Relaxed structures from a DFT study of an Al vacancy near the interface of pseudomorphic Al0.5Ga0.5N on GaN(0001)

They can include metastable forms and reference structures, such as a clean host or a free molecule. Learned potentials proposed many of the starting structures, and made any amorphous part.

A periodic cell (Al39Ga120N160, charge +4, net moment 1 μB), relaxed in r2SCAN:
319
Lattice="12.7344 0 0 0 11.0283 0 0 0 25.6158" pbc="T T T"
N 6.092 7.722 0.24
N 9.559 1.846 0.667
N 3.172 1.878 0.66
N 6.37 1.868 0.719
N 12.733 1.856 0.712
N 1.588 4.619 0.666
N 4.791 4.622 0.684
N 7.957 4.595 0.666
N 11.145 4.616 0.711
N 0.007 7.373 0.661
N 3.159 7.392 0.708
N 9.566 7.386 0.711
N 1.587 10.135 0.712
N 11.142 10.116 0.673
N 4.734 10.187 0.688
N 7.996 10.162 0.748
Ga 4.723 6.444 1.28
Ga 1.585 0.949 1.365
Ga 11.149 0.922 1.351
Ga 4.75 0.99 1.369
Ga 7.985 0.976 1.383
Ga 9.596 3.646 1.356
Ga 0.002 3.686 1.359
Ga 3.137 3.69 1.365
Ga 6.393 3.687 1.391
Ga 8.234 6.289 1.435
Ga 1.553 6.429 1.372
Ga 11.197 6.444 1.366
Ga 9.577 9.226 1.392
Ga 12.726 9.209 1.356
Ga 3.17 9.258 1.395
Ga 6.364 9.389 1.357
N 4.803 6.469 3.203
N 1.599 0.943 3.3
N 4.775 0.946 3.3
N 7.962 0.946 3.311
N 11.144 0.936 3.294
N 0.006 3.697 3.296
N 3.19 3.704 3.288
N 6.371 3.699 3.304
N 9.552 3.694 3.291
N 7.967 6.449 3.284
N 1.598 6.451 3.295
N 11.151 6.453 3.298
N 0.003 9.207 3.295
N 3.187 9.214 3.308
N 6.368 9.212 3.262
N 9.559 9.21 3.315
Ga 4.78 4.624 3.938
Ga 3.191 7.374 3.937
Ga 6.369 7.383 3.93
Ga 0.002 1.857 3.954
Ga 3.183 1.861 3.965
Ga 6.367 1.853 3.968
Ga 9.562 1.853 3.966
Ga 1.591 4.612 3.962
Ga 7.965 4.589 3.978
Ga 11.151 4.611 3.958
Ga 0.008 7.377 3.965
Ga 9.58 7.387 3.975
Ga 1.586 10.135 3.961
Ga 4.773 10.138 3.96
Ga 7.97 10.134 3.959
Ga 11.155 10.134 3.965
N 0.003 1.853 5.893
N 3.188 1.857 5.897
N 6.368 1.856 5.899
N 9.554 1.853 5.9
N 1.596 4.61 5.894
N 4.779 4.62 5.873
N 7.963 4.611 5.898
N 11.146 4.609 5.894
N 0.006 7.366 5.897
N 3.196 7.364 5.872
N 6.372 7.367 5.863
N 9.554 7.365 5.899
N 1.596 10.124 5.896
N 4.782 10.125 5.89
N 7.959 10.123 5.891
N 11.147 10.123 5.9
Ga 1.594 0.935 6.549
Ga 11.148 0.934 6.549
Ga 0.004 3.688 6.548
Ga 3.189 3.695 6.544
Ga 6.364 3.693 6.548
Ga 1.6 6.448 6.542
Ga 7.96 6.45 6.546
Ga 4.781 6.45 6.542
Ga 3.187 9.203 6.541
Ga 6.37 9.204 6.543
Ga 4.777 0.935 6.55
Ga 7.961 0.934 6.55
Ga 9.558 3.689 6.552
Ga 11.15 6.444 6.552
Ga 0.004 9.205 6.551
Ga 9.554 9.208 6.55
N 1.594 0.928 8.492
N 4.776 0.926 8.49
N 7.958 0.927 8.492
N 11.144 0.929 8.489
N 0.003 3.686 8.491
N 3.189 3.688 8.486
N 6.366 3.688 8.489
N 9.55 3.687 8.491
N 1.597 6.444 8.484
N 4.779 6.444 8.484
N 7.957 6.444 8.485
N 11.144 6.442 8.493
N 0.003 9.199 8.491
N 3.186 9.197 8.485
N 6.368 9.196 8.484
N 9.55 9.199 8.492
Ga 0.001 1.846 9.133
Ga 3.186 1.849 9.131
Ga 6.366 1.847 9.134
Ga 9.553 1.846 9.131
Ga 1.596 4.606 9.13
Ga 4.775 4.606 9.136
Ga 7.959 4.606 9.133
Ga 11.143 4.602 9.134
Ga 0.005 7.361 9.131
Ga 3.186 7.36 9.134
Ga 6.369 7.361 9.135
Ga 9.55 7.36 9.134
Ga 1.594 10.117 9.133
Ga 4.777 10.116 9.131
Ga 7.957 10.116 9.134
Ga 11.145 10.119 9.13
N 3.186 1.845 11.081
N 6.363 1.842 11.086
N 9.551 1.842 11.079
N 12.732 1.839 11.084
N 1.596 4.601 11.082
N 4.773 4.6 11.09
N 7.958 4.601 11.084
N 11.139 4.596 11.085
N 0.004 7.355 11.081
N 3.184 7.353 11.088
N 6.367 7.356 11.084
N 9.545 7.353 11.086
N 1.592 10.11 11.086
N 4.777 10.111 11.083
N 7.953 10.109 11.086
N 11.144 10.113 11.078
Ga 1.593 0.923 11.709
Ga 4.772 0.92 11.719
Ga 7.959 0.923 11.709
Ga 11.139 0.92 11.719
Ga 0.001 3.679 11.708
Ga 3.183 3.679 11.725
Ga 6.365 3.681 11.716
Ga 9.548 3.677 11.719
Ga 1.592 6.436 11.724
Ga 4.776 6.437 11.72
Ga 7.954 6.436 11.728
Ga 11.143 6.436 11.708
Ga 3.184 9.192 11.716
Ga 6.364 9.189 11.728
Ga 9.551 9.194 11.708
Ga 12.732 9.192 11.719
N 1.621 0.935 13.664
N 4.742 0.897 13.688
N 7.987 0.934 13.664
N 11.109 0.899 13.687
N 0.029 3.692 13.663
N 3.155 3.657 13.7
N 6.391 3.693 13.678
N 9.517 3.655 13.687
N 1.563 6.416 13.698
N 4.804 6.449 13.683
N 7.921 6.415 13.701
N 11.171 6.449 13.663
N 3.212 9.201 13.677
N 6.333 9.165 13.701
N 9.58 9.207 13.663
N 12.7 9.171 13.687
Al 3.182 1.831 14.257
Ga 6.366 1.831 14.268
Al 9.549 1.834 14.258
Ga 12.731 1.836 14.267
Al 1.587 4.591 14.256
Ga 4.774 4.597 14.286
Al 7.96 4.591 14.259
Ga 11.141 4.593 14.265
Ga 3.186 7.349 14.287
Al 6.362 7.347 14.281
Ga 9.552 7.353 14.267
Al 12.73 7.352 14.255
Ga 1.587 10.108 14.267
Al 4.773 10.107 14.261
Ga 7.96 10.108 14.267
Al 11.14 10.108 14.258
N 0.023 1.848 16.235
N 3.147 1.806 16.163
N 6.394 1.841 16.239
N 9.513 1.809 16.162
N 1.55 4.567 16.161
N 7.927 4.565 16.163
N 11.167 4.605 16.233
N 6.322 7.321 16.207
N 12.695 7.329 16.158
N 9.579 7.366 16.236
N 1.614 10.12 16.237
N 4.739 10.087 16.166
N 7.986 10.119 16.237
N 11.104 10.083 16.163
N 4.8 4.612 16.281
N 3.216 7.359 16.283
Al 1.585 0.914 16.781
Ga 4.765 0.908 16.79
Al 7.963 0.909 16.787
Ga 11.131 0.906 16.787
Ga 3.156 3.654 16.771
Al 6.38 3.659 16.772
Ga 9.547 3.658 16.783
Al 12.727 3.667 16.781
Ga 1.563 6.416 16.771
Al 4.774 6.427 16.832
Ga 7.966 6.414 16.775
Al 11.142 6.426 16.778
Al 3.181 9.202 16.78
Ga 6.359 9.196 16.78
Al 9.551 9.188 16.786
Ga 12.719 9.181 16.785
N 1.612 0.931 18.689
N 7.994 0.918 18.701
N 0.025 3.686 18.687
N 6.416 3.662 18.68
N 11.173 6.438 18.684
N 3.21 9.229 18.693
N 9.575 9.204 18.698
N 4.739 0.887 18.774
N 11.105 0.888 18.761
N 3.127 3.628 18.753
N 9.521 3.638 18.758
N 1.532 6.399 18.752
N 7.947 6.394 18.752
N 6.335 9.178 18.761
N 12.693 9.161 18.762
N 4.803 6.439 18.866
Ga 4.777 4.476 19.238
Ga 3.092 7.4 19.245
Al 3.163 1.806 19.308
Ga 6.381 1.808 19.311
Al 9.547 1.819 19.315
Ga 12.726 1.835 19.307
Al 1.569 4.576 19.304
Al 7.967 4.569 19.296
Ga 11.143 4.585 19.306
Al 12.707 7.343 19.307
Al 6.444 7.381 19.259
Ga 9.574 7.35 19.3
Ga 1.571 10.119 19.308
Al 4.774 10.1 19.323
Ga 7.966 10.104 19.328
Al 11.131 10.101 19.314
Al 4.764 6.41 21.141
N 3.142 1.801 21.217
N 9.503 1.791 21.221
N 7.921 4.548 21.199
N 1.552 4.566 21.214
N 6.364 7.319 21.198
N 12.694 7.322 21.214
N 11.093 10.077 21.221
N 0.021 1.849 21.284
N 6.395 1.837 21.294
N 4.801 4.571 21.27
N 11.166 4.6 21.285
N 3.194 7.371 21.277
N 9.585 7.363 21.276
N 1.613 10.119 21.287
N 4.748 10.06 21.251
N 7.953 10.088 21.337
Al 1.577 0.915 21.831
Ga 4.763 0.907 21.828
Al 7.955 0.896 21.848
Ga 11.13 0.902 21.839
Ga 9.545 3.645 21.829
Ga 3.156 3.654 21.807
Al 6.379 3.659 21.815
Al 12.726 3.667 21.84
Ga 1.567 6.414 21.811
Ga 7.966 6.399 21.786
Al 11.142 6.419 21.831
Al 3.171 9.192 21.828
Al 9.549 9.176 21.847
Ga 12.712 9.178 21.83
Ga 6.338 9.122 21.863
N 1.607 0.95 23.738
N 0.041 3.703 23.745
N 6.417 3.675 23.733
N 8.189 6.252 23.71
N 11.187 6.439 23.74
N 3.195 9.242 23.742
N 4.734 0.905 23.808
N 7.988 0.901 23.759
N 11.11 0.889 23.81
N 9.529 3.618 23.805
N 3.137 3.652 23.79
N 1.549 6.414 23.793
N 9.58 9.203 23.76
N 12.689 9.165 23.807
N 6.284 9.07 23.975
Al 3.142 1.81 24.386
Ga 6.393 1.778 24.395
Al 9.562 1.812 24.387
Ga 12.718 1.854 24.381
Al 7.986 4.517 24.396
Al 1.573 4.594 24.396
Ga 11.148 4.585 24.373
Ga 9.605 7.372 24.383
Al 12.689 7.359 24.383
Ga 8.026 10.112 24.447
Al 11.142 10.114 24.393
Ga 1.524 10.164 24.386
Al 4.68 10.173 24.437
Ga 4.79 4.236 24.462
Ga 2.878 7.55 24.474
N 5.95 7.844 24.603

A periodic cell (Al39Ga120N160, charge +3), relaxed in r2SCAN:
319
Lattice="12.7344 0 0 0 11.0283 0 0 0 25.6158" pbc="T T T"
N 6.068 7.726 0.268
N 9.56 1.843 0.672
N 3.172 1.883 0.664
N 6.37 1.869 0.722
N 12.733 1.857 0.716
N 1.588 4.621 0.669
N 4.792 4.629 0.684
N 7.964 4.592 0.665
N 11.147 4.616 0.711
N 0.008 7.375 0.666
N 3.151 7.396 0.715
N 9.571 7.387 0.708
N 1.586 10.139 0.716
N 11.144 10.117 0.676
N 4.731 10.195 0.696
N 7.996 10.162 0.75
Ga 11.147 0.921 1.347
Ga 9.589 3.652 1.341
Ga 4.732 6.458 1.269
Ga 1.585 0.953 1.362
Ga 4.752 0.995 1.367
Ga 7.985 0.974 1.377
Ga 3.143 3.698 1.359
Ga 6.403 3.694 1.378
Ga 12.733 3.69 1.352
Ga 8.22 6.3 1.401
Ga 1.552 6.433 1.369
Ga 11.187 6.448 1.352
Ga 9.577 9.217 1.379
Ga 12.726 9.21 1.352
Ga 3.17 9.261 1.393
Ga 6.365 9.387 1.353
N 4.801 6.473 3.202
N 1.6 0.945 3.301
N 7.961 0.948 3.311
N 11.145 0.937 3.295
N 4.774 0.95 3.302
N 0.007 3.698 3.296
N 3.19 3.707 3.288
N 6.371 3.702 3.3
N 9.553 3.695 3.289
N 1.598 6.453 3.296
N 7.963 6.453 3.27
N 11.151 6.454 3.295
N 0.004 9.209 3.296
N 3.186 9.217 3.31
N 6.367 9.216 3.264
N 9.559 9.213 3.312
Ga 0.001 1.859 3.948
Ga 4.782 4.628 3.928
Ga 11.15 4.613 3.948
Ga 3.192 7.375 3.93
Ga 6.37 7.384 3.921
Ga 3.183 1.865 3.96
Ga 6.368 1.858 3.96
Ga 9.562 1.856 3.958
Ga 1.591 4.614 3.955
Ga 7.966 4.596 3.962
Ga 0.006 7.378 3.958
Ga 9.575 7.385 3.96
Ga 1.585 10.137 3.957
Ga 4.773 10.142 3.955
Ga 7.971 10.136 3.951
Ga 11.153 10.134 3.958
N 0.003 1.854 5.891
N 3.187 1.859 5.896
N 6.368 1.859 5.896
N 9.554 1.855 5.897
N 1.596 4.612 5.892
N 4.779 4.623 5.869
N 7.963 4.614 5.89
N 11.146 4.611 5.89
N 0.005 7.368 5.895
N 3.195 7.366 5.871
N 6.372 7.369 5.86
N 9.553 7.366 5.891
N 1.596 10.127 5.895
N 4.781 10.127 5.889
N 7.959 10.125 5.888
N 11.147 10.125 5.897
Ga 1.594 0.937 6.544
Ga 4.777 0.938 6.544
Ga 7.961 0.936 6.543
Ga 11.147 0.936 6.543
Ga 0.003 3.691 6.541
Ga 3.189 3.698 6.538
Ga 6.366 3.696 6.539
Ga 9.557 3.692 6.543
Ga 1.6 6.45 6.536
Ga 11.148 6.446 6.543
Ga 4.782 6.452 6.536
Ga 7.96 6.451 6.537
Ga 0.004 9.207 6.545
Ga 3.187 9.205 6.536
Ga 6.37 9.205 6.536
Ga 9.553 9.208 6.542
N 1.594 0.93 8.49
N 4.777 0.928 8.487
N 7.958 0.929 8.488
N 11.144 0.93 8.486
N 0.003 3.687 8.488
N 3.189 3.69 8.482
N 6.366 3.689 8.484
N 9.55 3.688 8.486
N 1.597 6.445 8.481
N 4.779 6.445 8.481
N 7.957 6.445 8.48
N 11.144 6.444 8.488
N 0.003 9.201 8.488
N 3.186 9.198 8.483
N 6.368 9.198 8.48
N 9.55 9.2 8.487
Ga 0.001 1.847 9.129
Ga 6.367 1.849 9.129
Ga 9.553 1.848 9.126
Ga 3.186 1.851 9.127
Ga 1.596 4.607 9.126
Ga 4.776 4.607 9.131
Ga 7.96 4.607 9.127
Ga 11.143 4.604 9.129
Ga 0.005 7.362 9.126
Ga 3.186 7.362 9.13
Ga 6.369 7.363 9.129
Ga 9.55 7.361 9.128
Ga 1.594 10.118 9.129
Ga 4.778 10.118 9.127
Ga 7.957 10.117 9.128
Ga 11.145 10.12 9.126
N 3.186 1.846 11.078
N 6.364 1.843 11.082
N 9.552 1.843 11.075
N 12.732 1.84 11.082
N 1.596 4.601 11.079
N 4.773 4.601 11.085
N 7.958 4.601 11.079
N 11.14 4.597 11.08
N 0.004 7.356 11.077
N 3.184 7.354 11.084
N 6.367 7.356 11.079
N 9.546 7.354 11.081
N 1.592 10.111 11.083
N 4.777 10.112 11.079
N 7.953 10.111 11.082
N 11.144 10.114 11.075
Ga 1.593 0.923 11.708
Ga 4.773 0.921 11.718
Ga 7.96 0.923 11.707
Ga 11.14 0.921 11.718
Ga 0.001 3.68 11.706
Ga 3.183 3.68 11.723
Ga 6.366 3.681 11.714
Ga 9.548 3.678 11.717
Ga 1.592 6.437 11.723
Ga 4.777 6.438 11.717
Ga 7.955 6.436 11.724
Ga 11.143 6.437 11.706
Ga 3.185 9.193 11.714
Ga 6.365 9.19 11.725
Ga 9.551 9.195 11.706
Ga 12.732 9.193 11.717
N 1.622 0.935 13.662
N 4.743 0.897 13.686
N 7.988 0.934 13.66
N 11.109 0.899 13.684
N 0.03 3.692 13.66
N 3.155 3.657 13.696
N 6.393 3.693 13.673
N 9.518 3.655 13.683
N 1.564 6.416 13.695
N 4.805 6.449 13.677
N 7.923 6.415 13.695
N 11.172 6.449 13.659
N 3.213 9.202 13.673
N 6.334 9.165 13.696
N 9.581 9.208 13.659
N 12.701 9.171 13.684
Al 3.183 1.832 14.259
Ga 6.367 1.831 14.271
Al 9.549 1.834 14.26
Ga 12.732 1.836 14.269
Al 1.588 4.591 14.258
Ga 4.775 4.597 14.287
Al 7.96 4.591 14.259
Ga 11.141 4.593 14.267
Ga 3.187 7.349 14.288
Al 6.363 7.347 14.279
Ga 9.553 7.353 14.268
Al 12.731 7.352 14.257
Ga 1.588 10.108 14.27
Al 4.774 10.107 14.262
Ga 7.961 10.108 14.269
Al 11.14 10.108 14.26
N 0.024 1.848 16.234
N 3.148 1.806 16.163
N 6.395 1.84 16.238
N 9.514 1.808 16.161
N 1.552 4.567 16.16
N 7.928 4.565 16.158
N 11.168 4.605 16.231
N 6.324 7.321 16.197
N 12.696 7.328 16.157
N 9.58 7.366 16.231
N 1.616 10.119 16.237
N 4.74 10.085 16.164
N 7.987 10.118 16.234
N 11.105 10.083 16.161
N 4.802 4.611 16.274
N 3.217 7.359 16.277
Al 1.586 0.914 16.786
Ga 4.766 0.907 16.797
Al 7.964 0.908 16.793
Ga 11.13 0.906 16.793
Ga 3.159 3.654 16.778
Al 6.381 3.66 16.778
Ga 9.546 3.658 16.791
Al 12.728 3.668 16.787
Ga 1.566 6.417 16.778
Al 4.779 6.428 16.836
Ga 7.966 6.414 16.781
Al 11.142 6.426 16.785
Al 3.183 9.2 16.785
Ga 6.361 9.191 16.787
Al 9.551 9.186 16.793
Ga 12.719 9.18 16.79
N 1.614 0.93 18.69
N 7.994 0.915 18.702
N 0.026 3.685 18.689
N 6.416 3.663 18.681
N 7.947 6.394 18.744
N 11.173 6.438 18.684
N 3.212 9.224 18.696
N 9.575 9.202 18.698
N 4.74 0.884 18.775
N 11.105 0.888 18.762
N 3.13 3.628 18.755
N 9.52 3.638 18.757
N 1.536 6.399 18.754
N 4.807 6.438 18.842
N 6.337 9.174 18.76
N 12.693 9.161 18.762
Ga 4.781 4.486 19.249
Al 3.166 1.806 19.315
Ga 6.383 1.81 19.32
Al 9.546 1.821 19.325
Ga 12.726 1.834 19.315
Al 1.57 4.575 19.31
Al 7.967 4.575 19.314
Ga 11.141 4.587 19.318
Ga 9.568 7.345 19.323
Al 12.706 7.341 19.314
Ga 3.105 7.392 19.255
Al 6.446 7.373 19.279
Ga 1.574 10.116 19.315
Al 4.778 10.095 19.333
Ga 7.966 10.1 19.34
Al 11.128 10.098 19.321
N 3.144 1.8 21.22
N 9.503 1.789 21.225
N 7.919 4.547 21.2
N 1.553 4.565 21.217
Al 4.776 6.412 21.192
N 6.368 7.314 21.197
N 12.697 7.321 21.215
N 11.094 10.076 21.223
N 0.022 1.848 21.288
N 6.396 1.834 21.296
N 4.801 4.571 21.274
N 11.165 4.599 21.288
N 3.198 7.368 21.284
N 9.586 7.362 21.277
N 1.615 10.118 21.29
N 4.752 10.058 21.256
N 7.952 10.083 21.341
Al 1.578 0.915 21.838
Ga 4.768 0.904 21.837
Ga 11.127 0.9 21.849
Ga 3.158 3.654 21.815
Al 6.389 3.66 21.824
Ga 9.536 3.65 21.849
Al 12.724 3.667 21.847
Ga 1.565 6.414 21.819
Al 11.136 6.421 21.849
Al 3.175 9.193 21.835
Ga 12.71 9.176 21.837
Al 7.957 0.891 21.857
Ga 7.974 6.391 21.903
Ga 6.341 9.104 21.883
Al 9.549 9.166 21.858
N 1.61 0.953 23.742
N 0.043 3.702 23.749
N 6.426 3.667 23.735
N 11.202 6.442 23.745
N 3.193 9.246 23.747
N 4.736 0.907 23.814
N 7.988 0.889 23.764
N 11.112 0.882 23.816
N 9.528 3.604 23.815
N 3.144 3.656 23.796
N 8.066 6.314 23.771
N 1.56 6.416 23.798
N 9.583 9.194 23.764
N 12.693 9.166 23.811
N 6.271 9.069 23.992
Ga 9.53 7.317 24.347
Al 3.147 1.814 24.388
Ga 6.403 1.787 24.394
Al 9.559 1.813 24.388
Ga 12.715 1.855 24.381
Al 1.575 4.596 24.397
Al 7.995 4.606 24.363
Ga 11.135 4.593 24.364
Al 12.686 7.356 24.386
Ga 8.023 10.089 24.442
Al 11.133 10.101 24.394
Ga 1.524 10.165 24.388
Al 4.685 10.173 24.441
Ga 4.808 4.245 24.457
Ga 2.895 7.549 24.476
N 5.915 7.839 24.626

A periodic cell (Al39Ga120N160, charge +1, net moment 4 μB), relaxed in r2SCAN:
319
Lattice="12.7344 0 0 0 11.0283 0 0 0 25.6158" pbc="T T T"
N 3.176 1.821 0.678
N 6.369 1.828 0.721
N 9.546 1.833 0.68
N 12.733 1.837 0.722
N 1.582 4.588 0.679
N 4.763 4.556 0.72
N 7.937 4.604 0.684
N 11.135 4.597 0.72
N 3.145 7.359 0.723
N 9.552 7.364 0.72
N 12.726 7.353 0.679
N 1.593 10.108 0.723
N 4.779 10.076 0.686
N 7.97 10.097 0.719
N 11.142 10.108 0.678
Ga 4.768 0.921 1.342
Ga 11.139 0.913 1.339
Ga 9.551 3.666 1.337
Ga 12.726 3.673 1.348
Ga 4.72 6.4 1.266
Ga 11.152 6.43 1.349
Ga 12.726 9.187 1.34
Ga 1.585 0.917 1.355
Ga 7.969 0.929 1.354
Ga 3.148 3.65 1.351
Ga 6.373 3.665 1.359
Ga 1.554 6.414 1.353
Ga 8.041 6.396 1.366
Ga 3.174 9.195 1.367
Ga 9.571 9.193 1.358
Ga 6.381 9.264 1.381
N 4.791 6.44 3.231
N 1.593 0.919 3.304
N 4.772 0.914 3.293
N 7.961 0.917 3.302
N 11.141 0.917 3.295
N -0.001 3.676 3.3
N 3.178 3.673 3.296
N 6.369 3.67 3.301
N 9.547 3.674 3.292
N 1.589 6.428 3.298
N 7.964 6.43 3.299
N 11.145 6.434 3.301
N -0.001 9.187 3.295
N 3.184 9.192 3.306
N 6.369 9.195 3.307
N 9.557 9.192 3.306
Ga 3.181 1.835 3.944
Ga 6.366 1.831 3.941
Ga 9.555 1.837 3.941
Ga 12.732 1.838 3.938
Ga 1.587 4.591 3.945
Ga 4.776 4.593 3.919
Ga 7.96 4.581 3.945
Ga 11.142 4.593 3.938
Ga 6.369 7.349 3.926
Ga 0.001 7.354 3.944
Ga 3.185 7.35 3.921
Ga 9.564 7.359 3.947
Ga 1.586 10.11 3.942
Ga 11.15 10.112 3.944
Ga 4.765 10.114 3.951
Ga 7.976 10.114 3.951
N 0.001 1.837 5.89
N 3.186 1.837 5.891
N 6.367 1.837 5.889
N 9.551 1.838 5.891
N 1.592 4.594 5.891
N 4.776 4.6 5.871
N 7.96 4.595 5.889
N 11.143 4.594 5.889
N 3.19 7.348 5.873
N 0.002 7.352 5.892
N 6.367 7.35 5.874
N 9.552 7.352 5.892
N 1.593 10.108 5.891
N 4.777 10.108 5.893
N 7.961 10.108 5.894
N 11.145 10.109 5.893
Ga 1.592 0.919 6.532
Ga 4.776 0.919 6.534
Ga 7.96 0.921 6.534
Ga 11.144 0.919 6.532
Ga 0 3.674 6.532
Ga 3.186 3.677 6.526
Ga 6.365 3.677 6.526
Ga 9.553 3.675 6.532
Ga 1.596 6.432 6.526
Ga 4.777 6.432 6.527
Ga 7.959 6.433 6.528
Ga 11.145 6.43 6.533
Ga 0.002 9.19 6.534
Ga 3.184 9.186 6.528
Ga 6.369 9.187 6.529
Ga 9.555 9.19 6.536
N 1.593 0.919 8.484
N 4.777 0.918 8.482
N 7.959 0.919 8.485
N 11.144 0.919 8.482
N 0.001 3.676 8.484
N 3.187 3.677 8.476
N 6.366 3.676 8.478
N 9.552 3.676 8.481
N 1.596 6.434 8.477
N 4.777 6.433 8.478
N 7.959 6.434 8.477
N 11.144 6.433 8.484
N 0.002 9.19 8.482
N 3.185 9.188 8.48
N 6.369 9.188 8.478
N 9.552 9.19 8.486
Ga 0.001 1.837 9.123
Ga 3.186 1.84 9.119
Ga 6.367 1.838 9.122
Ga 9.553 1.839 9.12
Ga 1.596 4.596 9.117
Ga 4.776 4.595 9.121
Ga 7.96 4.596 9.117
Ga 11.143 4.594 9.123
Ga 0.004 7.352 9.119
Ga 3.185 7.351 9.122
Ga 6.37 7.352 9.12
Ga 9.551 7.351 9.122
Ga 1.593 10.108 9.122
Ga 4.778 10.108 9.119
Ga 7.959 10.108 9.122
Ga 11.146 10.11 9.121
N 0 1.837 11.077
N 3.188 1.84 11.071
N 6.366 1.838 11.076
N 9.555 1.84 11.071
N 1.597 4.597 11.069
N 4.775 4.595 11.075
N 7.962 4.597 11.069
N 11.142 4.594 11.076
N 0.005 7.353 11.07
N 3.184 7.351 11.076
N 6.371 7.353 11.07
N 9.55 7.35 11.076
N 1.593 10.108 11.076
N 4.779 10.11 11.07
N 7.958 10.108 11.076
N 11.147 10.11 11.072
Ga 1.596 0.92 11.706
Ga 4.775 0.918 11.717
Ga 7.962 0.92 11.705
Ga 11.143 0.919 11.716
Ga 0.004 3.677 11.706
Ga 3.184 3.676 11.717
Ga 6.37 3.678 11.706
Ga 9.55 3.676 11.716
Ga 1.593 6.432 11.717
Ga 4.779 6.434 11.707
Ga 7.959 6.432 11.716
Ga 11.146 6.434 11.705
Ga 0.001 9.189 11.716
Ga 3.187 9.191 11.707
Ga 6.367 9.189 11.717
Ga 9.554 9.191 11.705
N 1.627 0.938 13.658
N 4.746 0.901 13.682
N 7.992 0.939 13.657
N 11.114 0.903 13.68
N 0.035 3.696 13.658
N 3.155 3.659 13.682
N 6.4 3.696 13.658
N 9.521 3.66 13.68
N 1.565 6.416 13.682
N 7.93 6.416 13.681
N 4.81 6.452 13.659
N 11.178 6.453 13.656
N 3.218 9.208 13.659
N 6.338 9.172 13.682
N 9.585 9.21 13.656
N 12.707 9.173 13.68
Ga 0.004 1.84 14.274
Al 3.186 1.84 14.264
Ga 6.371 1.84 14.274
Al 9.554 1.84 14.261
Al 1.595 4.596 14.265
Ga 4.779 4.597 14.277
Al 7.961 4.596 14.263
Ga 11.147 4.597 14.273
Al 0.004 7.353 14.262
Ga 3.188 7.353 14.277
Al 6.37 7.353 14.264
Ga 9.555 7.353 14.272
Ga 1.596 10.111 14.275
Al 4.778 10.11 14.264
Ga 7.963 10.111 14.273
Al 11.146 10.111 14.26
N 3.153 1.822 16.16
N 9.521 1.821 16.155
N 0.033 1.857 16.233
N 6.399 1.858 16.233
N 1.563 4.578 16.162
N 4.807 4.615 16.238
N 7.927 4.577 16.159
N 11.175 4.613 16.231
N 6.337 7.334 16.16
N 12.707 7.334 16.158
N 3.218 7.369 16.238
N 9.584 7.37 16.23
N 1.626 10.127 16.234
N 4.745 10.091 16.161
N 7.991 10.129 16.232
N 11.115 10.092 16.154
Al 1.599 0.923 16.796
Ga 4.771 0.917 16.799
Al 7.967 0.925 16.793
Ga 11.137 0.916 16.798
Al 0.006 3.68 16.796
Ga 3.179 3.674 16.804
Al 6.373 3.681 16.799
Ga 9.546 3.673 16.799
Ga 1.588 6.431 16.803
Al 4.784 6.437 16.802
Ga 7.956 6.43 16.8
Al 11.15 6.436 16.794
Al 3.19 9.192 16.798
Ga 6.364 9.187 16.8
Al 9.56 9.194 16.79
Ga 12.729 9.187 16.798
N 1.629 0.94 18.693
N 7.997 0.946 18.687
N 0.036 3.699 18.692
N 6.4 3.698 18.697
N 4.817 6.455 18.704
N 11.183 6.454 18.687
N 3.22 9.206 18.696
N 9.594 9.214 18.681
N 4.746 0.902 18.761
N 11.113 0.903 18.759
N 3.156 3.661 18.771
N 9.521 3.661 18.758
N 1.567 6.417 18.77
N 7.932 6.417 18.76
N 6.341 9.173 18.764
N 12.706 9.173 18.759
Ga 0.007 1.844 19.325
Al 3.182 1.835 19.325
Ga 6.378 1.842 19.327
Al 9.55 1.841 19.325
Al 1.587 4.593 19.327
Ga 4.787 4.602 19.335
Al 7.958 4.595 19.328
Ga 11.149 4.603 19.328
Ga 3.197 7.356 19.335
Al 6.376 7.352 19.329
Ga 9.565 7.361 19.323
Al 12.731 7.352 19.324
Ga 1.6 10.114 19.325
Al 4.773 10.109 19.32
Ga 7.98 10.119 19.313
Al 11.142 10.11 19.322
N 3.149 1.818 21.222
N 9.52 1.821 21.219
N 1.553 4.574 21.224
N 7.919 4.57 21.213
N 6.346 7.339 21.235
N 12.704 7.334 21.218
N 4.735 10.09 21.212
N 11.116 10.094 21.218
N 0.032 1.858 21.291
N 6.397 1.853 21.296
N 4.807 4.627 21.323
N 11.171 4.616 21.293
N 3.231 7.362 21.324
N 9.595 7.382 21.273
N 1.627 10.126 21.292
N 8.009 10.134 21.271
Ga 3.166 3.668 21.845
Ga 1.574 6.424 21.846
Al 4.815 6.452 21.841
Ga 6.376 9.191 21.816
Al 9.565 9.193 21.847
Al 1.592 0.921 21.851
Ga 4.766 0.911 21.853
Al 7.972 0.922 21.85
Ga 11.134 0.916 21.853
Al 6.382 3.677 21.855
Ga 9.536 3.676 21.863
Al 12.73 3.678 21.858
Ga 7.97 6.431 21.894
Al 11.143 6.44 21.858
Al 3.191 9.198 21.852
Ga 12.726 9.185 21.851
N 6.345 9.481 23.715
N 1.614 0.936 23.752
N 4.723 0.913 23.825
N 11.113 0.892 23.819
N 8.012 0.952 23.753
N 3.117 3.636 23.814
N 9.522 3.633 23.827
N 0.026 3.694 23.757
N 6.403 3.682 23.76
N 8.095 6.323 23.767
N 1.527 6.402 23.814
N 4.742 6.424 23.841
N 11.197 6.456 23.754
N 3.208 9.214 23.759
N 9.604 9.213 23.75
N 12.703 9.167 23.819
Al 3.154 1.821 24.392
Ga 6.384 1.817 24.378
Al 9.562 1.835 24.391
Ga 12.728 1.843 24.382
Ga 4.763 4.44 24.404
Al 1.565 4.586 24.396
Al 7.962 4.607 24.385
Ga 11.132 4.605 24.372
Ga 9.543 7.347 24.362
Ga 3.045 7.409 24.408
Al 12.709 7.351 24.392
Ga 1.573 10.125 24.384
Al 4.733 10.128 24.408
Ga 8.018 10.122 24.38
Al 11.146 10.106 24.389
N 5.547 6.871 24.788
